DFT results

DFT (r2SCAN) predicts that Ba₂SrCa₂(BO₃)₃Cl (C222₁, #20) has an enthalpy of formation of -3.07 eV/atom.

DFT (r2SCAN) gives V5CrGa3N3 (P3m1) a modulus of rigidity (G) of 89 GPa and an elastic modulus (E) of 222 GPa.

DFT (r2SCAN) predicts that GaNbO₃ (P1̄, #2) (remark: the magnetic order is undecided) has a maximum local moment m_max of 0.42 Bohr magnetons, a magnetisation μ0M of 0.00 T and an absolute spin polarisation at the Fermi level of 0.00 %.

r²SCAN+U predicts that CoPtGa₂O₆ (R3̄m, #166) has an atomic volume of 11.4 A^3/atom.